We ran MACE-MPA-0 (machine-learned potential) on rhombohedral ordered Ba0.5Sr0.5TiO3 [R3m, no. 160] and found that its formation energy is -3.26 eV atom⁻¹.
We ran SevenNet-0 (machine-learned potential) on the (001) surface plane of rutile VO2 (film 4.3 angstroms in thickness) and found that its surface energy γ is 1.42 J m⁻².
When a neutral Ca antisite on the La site in rhombohedral Ca3La3Pb2 [R-3m, no. 166] (simulation box of 32 atoms) is calculated with PBE+D3, the electronic DOS in a window of about ±0.4 eV centered on the Fermi energy is 0.816 states/eV per atom.
We ran PBEsol+D3(BJ) on a neutral O monovacancy (next to 1 Ge and 2 Sn) in orthorhombic ordered Sn0.5Ge0.5O2 [Pnc2, no. 30] (24-atom host supercell, chemical potentials taken from the elemental phases) (remark: doubtful: it includes the strain energy of another functional's geometry) and found that its formation energy is 3.99 eV.